Simulation summary

DFT-r2SCAN gives Co14NiPt [Amm2] a magnetic moment of 1.63 μB per atom.

DFT-r2SCAN predicts that rhombohedral Y₂Ir₃Zn [R-3m] (remark: metallic, and in good metals electrons carry most of the heat) has an electronic thermal conductivity from the Wiedemann–Franz law at room temperature of 13 W/(m K), a bulk modulus divided by modulus of rigidity of 2.75, a longitudinal wave speed cL of 4.48 km/s, a speed of sound (transverse waves) of 2.22 km/s, a mean sound speed of 2.49 km/s, a Debye temperature of 284 K and a minimum lattice thermal conductivity κ_min of 0.73 W/(m K).

DFT-HSE06 predicts that monoclinic Cs₃La₂YTe₆ [C2/m] has a computed minimum vertical gap between the valence and conduction bands of 2.55 eV, a computed E_gap with SO coupling of 1.83 eV and a computed SOC-corrected minimum direct gap of 2.42 eV.

r2SCAN shifted to the HSE06 gap predicts that rhombohedral Na₃Tm₃ZrS₈ [R-3m] (remark: 4f levels left out) has a direct absorption edge (α = 1 μm⁻¹) of 2.91 eV, a computed absorption onset energy minus bandgap of 0.15 eV, a direct absorption edge (α = 10 μm⁻¹) of 3.51 eV, a direct optical absorption coefficient α at λ = 589 nm of 0.00 per μm and an ideal solar cell efficiency η (thickness L = 0.5 μm, direct absorption) of 5.6 %.

DFT-r2SCAN gives orthorhombic LuAlO₃ [Pnma] a C11 of 364 GPa, a C12 of 154 GPa, a C13 of 139 GPa, a C22 of 357 GPa, a C23 of 145 GPa and a C33 of 395 GPa.

DFT-r2SCAN predicts that monoclinic Sr₃Cu₄Si₂ [C2/m] has a formation energy per atom of -0.26 eV atom⁻¹.

DFT-r2SCAN predicts that Ce4AmO10 [I4/mmm] has a formation energy per atom of -3.58 eV atom⁻¹.

DFT-r2SCAN gives Ba3Cu2Ga9 [Immm] a reflectance at 450 nm of 62 %, a reflectance at 550 nm of 61 %, a reflectance at 633 nm of 61 % and a reflectance at 650 nm of 60 %.

DFT-HSE06 gives monoclinic KCaTiBr₆ [C2/c] a largest magnitude of the magnetisation integrated over one Ti-centred atomic sphere of 0.88 μ_B.

DFT-r2SCAN gives Na5Li3Ti2S8 [C2/c] an atomic volume of 20.7 Å^3/atom.

DFT-r2SCAN predicts that orthorhombic Y₁₁Rh₄Zn₉ [Cmmm] has a nearest-neighbour bond length d(Rh–Zn) of 2.70 Å, a nearest-neighbour bond length d(Y–Rh) of 2.82 Å, a shortest Zn–Zn distance of 2.91 Å and a nearest-neighbour bond length d(Y–Zn) of 3.02 Å.

DFT-r2SCAN predicts that cubic YTaFe₄ [F-43m] has a reflectance at 450 nm of 56 %, a reflectance at 550 nm of 58 %, a reflectance at 633 nm of 60 % and a reflectance at 650 nm of 60 %.

DFT-r2SCAN predicts that tetragonal Sr₂Mg₃InSn₄ [P-4m2] has a mean imaginary part of the interband dielectric function from 800 to 2500 nm of 9.6.

DFT-r2SCAN predicts that orthorhombic Pd₈AuAl₂ [Immm] has a worst-axis ρ0λ of 17.4 ×10⁻¹⁶ Ω m².

r2SCAN+U+rVV10 predicts that trigonal Fe(CO₃)₂ [P-3] has an atomic volume of 10.2 Å^3/atom.

r2SCAN+rVV10 predicts that orthorhombic KAgS [Pnma] has a C11 of 20.0 GPa, a C12 of 13.6 GPa, a C13 of 12.4 GPa, a C22 of 48.8 GPa, a C23 of 15.8 GPa and a C33 of 15.7 GPa.

r2SCAN+rVV10 gives trigonal LiTl₂RuCl₆ [P-3m1] a nearest-neighbour bond length d(Ru–Cl) of 2.37 Å, a nearest-neighbour bond length d(Li–Cl) of 2.49 Å and a nearest-neighbour bond length d(Tl–Cl) of 3.31 Å.

r2SCAN+rVV10 predicts that trigonal RbKReBr₆ [P-31c] has a magnetic moment of 0.00 μB per atom.

DFT-r2SCAN gives orthorhombic Ni₆B₂P [Immm] an average Bader charge of Ni of 0.14 e, an average Bader charge of B of -0.21 e and an average Bader charge of P of -0.40 e.

DFT-r2SCAN gives monoclinic Sr₂In₃Ge₂ [C2/m] a width of the hyperbolic frequency range of 0.00 eV and a mean imaginary part of the interband dielectric function from 800 to 2500 nm of 44.

DFT-r2SCAN gives LiLaPdSn [F-43m] an energy spacing of the two uppermost valence bands of 0.02 eV.

r2SCAN+rVV10 predicts that C20H14OS [P21/m] has a main component Vzz of the EFG tensor at O of -17.7 ×10²¹ V/m², an asymmetry parameter of the electric field gradient at O of 0.14, an O quadrupolar coupling magnitude of 11.0 MHz, a highest NQR transition frequency for O of 3.28 MHz, a main component Vzz of the EFG tensor at S of 18.1 ×10²¹ V/m² and an asymmetry parameter of the electric field gradient at S of 0.88.

r2SCAN+rVV10 predicts that C12H11HgI2N3O2 [P-1] has a Hg 5d electron count per atom (filled states) of 9.9, an occupied Hg 5d band center relative to the valence band maximum of -6.75 eV, a C 2p electron count per atom (filled states) of 2.6, an occupied C 2p band center relative to the valence band maximum of -5.51 eV, an O 2p electron count per atom (filled states) of 4.4 and an occupied O 2p band center relative to the valence band maximum of -4.15 eV.

DFT-r2SCAN predicts that rhombohedral V₈W₃Al [R3m] has an atomic volume of 14.0 Å^3/atom.